DFT results

[r²SCAN + transition-state theory with r²SCAN vibrations] the Ir vacancy on Si-terminated MnP-type IrSi(011), ideal cut, lowest-energy termination (remark: this method missed its lab check on pure metals' adatoms; the perfect crystal would probably distort at 0 K; a lower path may exist; the crystal distorts easily, so it may depend on the cell; may not be converged with the cell's size): log10 surface mass diffusivity δD [cm³/s], stoichiometric crystal, [100] direction, 100 °C = -58.3, log10 surface mass diffusivity δD [cm³/s], stoichiometric crystal, [100] direction, 300 °C = -40.8, log10 surface mass diffusivity δD [cm³/s], stoichiometric crystal, [100] direction, 400 °C = -35.9
[HSE06] quartz (silica) (P3_221, trigonal), H-Al pair (H(i)–Al(Si)), charge +1, spin 1/2, about C1 symmetry, nucleus: O with 2 Si at 1.60 to 1.63 Å, 2.54 Å from the atom with the most spin (remark: HSE06, which gave the structure, may spread the hole too far): p-orbital spin population in the atom's PAW sphere = 0.079 electrons
[optB88-vdW//rev-vdW-DF2] reaction Al(acac)(CH3)* → Al(acac)* + CH3* on Ru(0001), acac: acetylacetonate (remark: the same calculation in rev-vdW-DF2 missed its lab check): activation energy (Ea) relative to the adsorbed reactant state = 0.89 eV
[r²SCAN+rVV10] ferroelectric t-PbTiO3(001) (P4mm) between (001)-oriented platinum plates with no voltage across them, 17 cation planes thick, ending in TiO2, fcc Pt strained to fit the film, abrupt single-domain model, with Nb in place of all the outermost cations at its top interface, polarized toward the top interface (remark: not checked against measurements): normal component of the electric field within the film (negative if directed against the polarisation) = -0.4 MV/cm
[r²SCAN] bixbyite indium oxide, Sc substitutional on In, 24d Wyckoff site with 6 oxygen neighbors, average site–O distance 2.19 Å: Q_Bader(Sc), q = 0 = 2.12 e
[PBEsol] Co (P63/mmc), cleavage through a sheet of interstitial H in the (0001) plane, 19.12 H per nm² or 1 per primitive cell of the plane, neutral cell, cut between atomic planes 1.98 Å apart (remark: not checked against measurements): change in work of separation per H solute atom vs. the undoped crystal, without surface relaxation = -0.48 eV, theoretical cohesive strength for rigid-block separation = 30.6 GPa, relative change in peak traction with respect to the pure crystal = -15.8 %
[r²SCAN+rVV10] unsupported (111) nanosheet comprising 5 cationic layers of orthorhombic Pca21-ZrO2, polar axis: c, surface substitution: one O by 2 Cl, substitutions per face: 1, cell area: 46 Å² (remark: the same calculation in HSE06 missed its lab check; it may have no barrier to the lower form; only metastable; the k-mesh can miss a band edge): ionization energy (IE) from the bulk VBM at the face with positive polarization charge = 7.28 eV, bulk-referenced ionization potential of the negatively polarized surface = 8.87 eV
[r²SCAN] AlTiN2 (I4_1/amd, tetragonal), migration of the W interstitial, alloy with ordered site occupancies: Bader charge of W in the lowest-energy configuration = 1.51 e, local magnetic moment on W in the most stable configuration = 0.01 Bohr magnetons, relaxation volume in the lowest-energy state = 24.0 Å3, d_min(W-N) in the lowest-energy configuration = 2.11 Å
[r²SCAN] a-InGaZnO (In:Ga:Zn = 2:1:1), Zn atom (bonded to 4 O at 1.94 to 2.17 Å), quenched, defect-free, sample ID 1 (remark: such values missed their lab check; a learned potential made the glass): ⁶⁷Zn NMR quadrupolar coupling parameter C_Q = 22.9 MHz, electric field gradient asymmetry parameter = 0.23
[rev-vdW-DF2] MoSi2(112) (tetragonal, Si termination) with Zn on one top-plane Si site: Δz of Zn from the topmost clean-surface atoms (positive outward) = 0.20 Å, Zn off-centering distance = 0.31 Å, nearest Zn–Si separation = 2.63 Å, nearest Zn–Mo separation = 2.64 Å, Bader charge of the zinc atom = 0.17 e, largest host-lattice atomic displacement u_max = 0.32 Å
[RPBE ΔSCF on r²SCAN+rVV10 geometries] uncovered (111) face of rhodium, C atom (in C2H5; bonded to 3 H and C) of the adsorbed product of the step ZnEt2 → ZnEt* + Et*, at a coverage of 1.01/nm² (remark: not checked against measurements; the product may have lower forms): shift in carbon 1s binding energy from that of C bonded to 3 H and C in diethylzinc (DEZ) vapor, once the pre-adsorption surface work function is added = -1.58 eV
[ωB97M-V/SMD//B3LYP-D4] wet-etch step in which HF and H3O⁺ in water jointly break the Si-O bond of the SiO2 cluster model Si(OSiH3)(OH)F-OSiH3, 1 M pre-complexed etchant, +3 explicit H2O, associative route (remark: this method missed its lab check): electronic energy ΔE of the product complex referenced to the free reactants = -49.2 kJ mol⁻¹
[HSE06 (partly with r²SCAN force constants) + T-matrix and Boltzmann transport] cubic gallium phosphide, V_Ga, 1E20 defects/cc, defect charge -3, free-carrier scattering off (remark: the same calculation in r2SCAN missed its lab check on dopants that give free carriers; the defect's scattering is probably a little low; the change in the bonds probably reaches beyond the atoms calculated; from a small supercell, whose images affect the defect strongly; a lower structure may have been missed; this charge state may not be the stable one): mean phonon-defect scattering rate τ⁻¹ at a frequency of 0.5 THz = 0.056 ns⁻¹, mean phonon-defect scattering rate τ⁻¹ at a frequency of 1 THz = 0.96 ns⁻¹, mean phonon-defect scattering rate τ⁻¹ at a frequency of 1.5 THz = 5.8 ns⁻¹, mean phonon-defect scattering rate τ⁻¹ at a frequency of 2 THz = 24 ns⁻¹, mean phonon-defect scattering rate τ⁻¹ at a frequency of 3 THz = 75 ns⁻¹
[r²SCAN+rVV10] polar orthorhombic (Pca21) HfO2 with Ni on 9.38% of the cation sites and compensating vacancies on 4.69% of the O sites, stress-free, one quasi-random Hf29Ni3O61 cell, uniform polarization reversal with oxygen crossing the cation planes, through Pbcm: average anion displacement during polarization switching, measured against the cations = 0.763 Å, effective charge of an anion over its travel = -2.01 e
[PBE0-D3(BJ)] the gas-phase reaction Fe(EtCp)2 → Fe(EtCp) + EtCp: shortest Fe-C distance to the leaving ligand in the reactant = 2.032 Å, max. Fe-C bond length, leaving ligand in reactant = 2.052 Å, total Wiberg-Mayer bond order to the dissociating ligand = 1.64, QTAIM charge of the leaving ligand in the reactant = -0.39 e, electronic dissociation energy to unrelaxed fragments = 490 kJ mol⁻¹
[LAK on r²SCAN geometries] a-InGaZnO (In:Ga:Zn = 2:1:3), In atom (bonded to 5 O; 3.25 Å from the defect) at interstitial H (charge +1; as a hydroxyl; nearest metals In at 2.3 Å, Zn at 2.5 Å, In at 2.6 Å, Zn at 3.0 Å and In at 3.1 Å) (remark: such values missed their lab check, which had only other elements; a learned potential made the glass): ¹¹⁵In quadrupolar coupling constant C_Q = -163 MHz
[rev-vdW-DF2] bilayer of α-In2Se3 (fourfold side up) on α-In2Se3 (fourfold side down) in AbBcA AcBbA stacking, biaxial strain ε = -1%, site order: bottom to top, uppercase = anion (remark: not checked against measurements; a layer's own planes slip at some shifts, so it may keep its form only by symmetry; sensitive to the choice of valence shells): E − E(AbBcA BaCcB) = 103.52 meV per unit cell, perpendicular distance between facing atomic planes of neighbouring layers = 3.784 Å
[rev-vdW-DF2 on r²SCAN+rVV10 geometries] one Mg atom on a free-standing graphene monolayer with a divacancy and 4 substitutional O at its rim (remark: not checked against measurements; the top is a crossing of two electronic states; may not be converged; leaving the opening costs more): ΔE‡ for passage through the sheet, relative to the landing site = 0.16 eV
[ωB97M(2)//PBE0-D3(BJ)] the gas-phase reaction Zr(NMe2)(OMe)3 → Zr(NMe2)(OMe)2 + OMe (remark: not checked against measurements): bond dissociation enthalpy at 298 K = 466.6 kJ mol⁻¹
[rev-vdW-DF2] adlayer of dmap on Ni-terminated δ-Ni2Si(100) (axes b < a < c), 1.05 nm² cell, dmap: 1-dimethylamino-2-propoxide: surface work function at 3.8 adsorbates/nm² = 3.43 eV, average QTAIM (Bader) charge per adsorbate at 3.8 nm⁻² = -0.70 e
[DD-PBE0] amorphous gallium zinc oxide (1:5 Ga:Zn) with one O replaced by N, where the host O had one 1.82 Å bond to Ga and three bonds to Zn of 1.94, 2.07 and 2.11 Å (remark: a learned potential made the glass; not checked against measurements, and a related check on crystals missed; one site in one model; includes a lasting rearrangement of the glass): (+/−) CTL below the CBM = 1.39 eV, (+/−) CTL above the VBM = 2.24 eV
[RPBE on rescaled r²SCAN geometries] ruthenium monosilicide (RuSi) (Pm-3m, cubic), free-standing [111] nanowire (d = 0.43 nm), 6 atoms per unit cell, composition Ru3Si3, T = 300 K, transport along the wire axis (remark: not checked against measurements): Sharvin conductance = 2.26 G₀, ballistic conductance normalised to cross-sectional area = 1.17 ×10¹⁵ S/m², ballistic G/A as a fraction of the bulk value = 2.62, electrical conductivity normalized to the bulk value for the same constant relaxation time = 1.28, G↑/(G↑ + G↓) in the ballistic limit (↑ = majority spin) = 44 %
[ωB97X-D3(BJ)] gas-phase H2 activation by Ir(acac) leading to the oxidative addition product IrH2(acac), acac: acetylacetonate: Hirshfeld stockholder charge of the first reactant's iridium atom = 0.05 e, reactive hydrogen–hydrogen bond length in the second reactant = 0.76 Å, MBO of the reacting H–H bond in reactant 2 = 1.00
[rev-vdW-DF2] an adlayer of atomic H on Si-terminated TiSi(210) (axes b < c < a), 0.97 nm² cell: surface work function at 23.6 adsorbates/nm² = 4.60 eV, average QTAIM (Bader) charge per adsorbate at 23.6 nm⁻² = -0.56 e
[HSE06 on r²SCAN geometries] amorphous Ga2O3, O atom (bonded to 3 Ga; 3.24 Å from the defect) at interstitial H (charge -1; as a hydroxyl; nearest metals Ga at 2.6 Å, Ga at 2.6 Å, Ga at 2.8 Å, Ga at 2.8 Å and Ga at 2.9 Å) (remark: such values missed their lab check; a learned potential made the glass; metals trap two of the electrons, and in HSE06 such forms are almost never as stable as charge +1): ¹⁷O C_Q = 5.78 MHz
[r²SCAN ΔSCF on r²SCAN+rVV10 geometries] TiN(100) (clean surface), O atom (bonded to C and Si, and to Ti of the surface) of intact adsorbed SiMe3(OEt), at a coverage of 0.86/nm² (remark: its lab check passed, but had no case like this; the hole is probably overscreened in this small cell): EB(O 1s) (EF = 0, calibrated to one experimental line) = 534.07 eV
[HSE06 on r²SCAN geometries] am-InGaZnO4, Zn atom (bonded to 4 O; 1.74 Å from the defect) at an O vacancy (charge 0; the missing O was bonded to 2 In and 1 Zn; nearest metals Zn at 1.7 Å, In at 1.8 Å, In at 2.2 Å, Zn at 2.7 Å and Zn at 3.1 Å) (remark: such values missed their lab check; a learned potential made the glass): ⁶⁷Zn NMR quadrupolar coupling parameter C_Q = -10.8 MHz
[optB88-vdW//rev-vdW-DF2] reaction Ti(N(CH3)2)3Cp(g) + 3 Al(CH3)3(g) → Al3Ti(s) + 3 CH3NCH2(g) + 7 C2H4(g) + 7/2 H2(g) (remark: this method missed its lab check, putting depositions too far uphill): ΔEel for the reaction = 9.23 eV, Gibbs free energy of reaction at 200 °C and 1 bar partial pressure of each gas = 2.69 eV, Gibbs free energy of reaction at 300 °C and 1 bar partial pressure of each gas = 1.51 eV, Gibbs free energy of reaction at 400 °C and 1 bar partial pressure of each gas = 0.34 eV
[B3LYP-D4/C-PCM] the second transition state in the aqueous cleavage of the B-N bond of B(OH)2-NHSiH3 (a cluster model of SiBN) by water, 3 further explicit waters, in pure water, associative path; at this point: 3 H transfers: interatomic distance r(B-N) for the bond to the departing group = 1.564 Å, magnitude of the imaginary wavenumber = 836 cm^-1
[PBEsol ΔSCF on r²SCAN+rVV10 geometries] bare RuAl(110), surface Ru atom (bonded to 6 Al and 4 Ru, and to N of the adsorbate; 0.1 Å above the adsorbate-free surface's top heavy atom; one of 2 alike) beside adsorbed atomic N, coverage 1.00 per nm² (remark: its lab check passed, but had no case like this; its calibration, in a metal, may not carry over): EB(Ru 3d5/2) (EF = 0, calibrated to one experimental line) = 279.36 eV
[optB88-vdW//rev-vdW-DF2] overlayer of NO on Si-terminated HfSi(210) (b < c < a setting), in-plane cell area 1.07 nm² (remark: not checked against measurements; the surface itself rearranges): mean energy of adsorption per adsorbed species at 11.2 nm⁻² (more negative = stronger binding, zero = unbound) = -2.17 eV
[r²SCAN+rVV10] a 6-atom Sn cluster on bare Si(100), with buckled dimers (p(2×2)), lowest heaped or upright form: minimum Sn–Sn distance within the cluster = 2.82 Å, minimum distance to surface Si atoms = 2.63 Å, Hirshfeld net spin population N↑ − N↓ of the cluster = 0.0 Bohr magnetons, cluster–substrate binding energy excluding the relaxation of the detached cluster (positive = bound) = 9.26 eV